{"formula": "amorphous indium zinc oxide with an atomic In:Zn ratio of 5:1", "case": "In atom (bonded to 6 O at 2.03 to 2.33 Å), pristine structure from quench run 7", "xc": "r2SCAN with semicore states", "remark": "such values missed their lab check, which had only other elements; a learned potential made the glass; the sign means little, as η is near 1", "¹¹⁵In nuclear quadrupole coupling constant (C_Q) [MHz]": 229}
{"formula": "amorphous SiBCN with 8% H (modelled as Si28B24N54C8H10)", "case": "reaction Si-N + CH3OH → Si-OCH3 + H-N of one molecule with one Si-N bond, at one 1.75 Å bond picked as typical, with the attacked Si bonded to 4 N, and the leaving N to 3 Si at angles of 99° and 125° to the bond, in the product", "xc": "r2SCAN+rVV10", "remark": "the glass is a bond-switching model; other bonds change too; the attacked bond doesn't fully break", "net charge on the attacked Si by Bader partitioning [e]": 3.10, "q_Bader(leaving N) [e]": -1.95, "q_Bader(O of the molecule) [e]": -1.39, "transferred-H Bader charge [e]": 0.35}
{"formula": "a bilayer of GaSe-type GaInS2 (S-In-Ga-S from the bottom) on GaSe-type GaInS2 (S-Ga-In-S from the bottom) sliding from AbbA BccB to AbbA CaaC stacking", "case": "sites lettered from the bottom, anions in capitals", "xc": "rev-vdW-DF2", "remark": "not checked against measurements", "lattice constant a (taken from the isolated layer and kept fixed) [Å]": 3.734, "change in the electrostatic potential offset (upper vacuum plateau minus lower) [mV]": 7.6, "out-of-plane 2D switchable polarisation (magnitude of ΔP_z/2) [pC/m]": 0.034, "maximum shear stress along the interlayer sliding path [MPa]": 292, "single-layer 2D elastic constant C11 [N/m]": 68.9, "single-layer 2D elastic constant C12 [N/m]": 17.7}
{"formula": "amorphous HfO2 with 6.7 F per nm²", "case": "F atom (bonded to Hf of the surface) of reacted XeF2 (split into Xe (with no bond to the surface) and 2 × F (on Hf)), coverage 0.84 per nm²", "xc": "HSE06 ΔSCF on r2SCAN+rVV10 geometries", "remark": "not checked against measurements; one small patch, and a learned potential made the glass; the surface is metastable, as it has a lower form; other products may be lower", "F 1s BE shift (reference: F attached to Xe in XeF2 vapor) [eV]": -1.99}
{"formula": "Si3N4 on polar-face GaN", "case": "Ga atom (bonded to 3 N at 1.92 to 1.93 Å; 2.0 Å from the defect's centre; 5.9 Å into the GaN from the interface at the Ga face (0001) of GaN) at an N vacancy (charge +1; 6.0 Å into the GaN from the interface at the N face (000-1) of GaN) in a stack", "xc": "PBEsol ΔSCF on HSE06 geometries", "remark": "atoms' shifts narrowly missed their lab check; one small model of the interface", "Ga 2p binding energy shift with respect to the same atom without the defect [eV]": 0.56, "Ga 2p binding-energy shift excluding final-state screening, vs. the same atom with no defect [eV]": 0.96, "final-state component of the Ga 2p CLS vs. the same atom in the defect-free cell [eV]": -0.40}
{"formula": "hexagonal GeO2", "case": "S atom occupying an O lattice site (S_{O}), charge +1, spin 1/2, about C1 symmetry, nucleus: O with 2 Ge at 1.74 to 1.75 Å, 3.39 Å from the atom with the most spin", "xc": "r2SCAN on HSE06 geometries", "remark": "a lower, rearranged state exists", "¹⁷O nuclear quadrupole coupling e²Qq/h [MHz]": -7.16, "spin density integrated over the atom's Voronoi cell [electrons]": 0.015}
{"formula": "amorphous indium zinc oxide with an atomic In:Zn ratio of 1:3", "case": "Zn atom (bonded to 4 O; 3.96 Å from the defect) at interstitial H (charge -1; as a hydroxyl; nearest metals Zn at 2.4 Å, Zn at 2.9 Å, In at 2.9 Å, Zn at 2.9 Å and In at 3.0 Å)", "xc": "LAK on r2SCAN geometries", "remark": "such values missed their lab check; a learned potential made the glass; it may ionize in a larger cell; metals trap two of the electrons, and in HSE06 such forms are almost never as stable as charge +1; includes a lasting rearrangement of the glass; the sign means little, as η is near 1", "C_Q(⁶⁷Zn) [MHz]": -17.1}
{"formula": "m-ZrO2", "case": "complex formed by a Ca atom occupying a Zr lattice site and a F atom occupying an O lattice site (Ca_{Zr}–F_{O}), defect charge 0, S = 1/2, O position (3 × Zr, d_avg = 2.09 Å), ~C1 point symmetry", "xc": "PBEsol on HSE06 geometries", "remark": "this charge is never the stable one", "N↑ − N↓ summed over all Ca atoms [electrons]": 0.01, "N↑ − N↓ summed over all F atoms [electrons]": 0.00, "N↑ − N↓ summed over all O atoms [electrons]": 1.00, "N↑ − N↓ summed over all Zr atoms [electrons]": -0.02}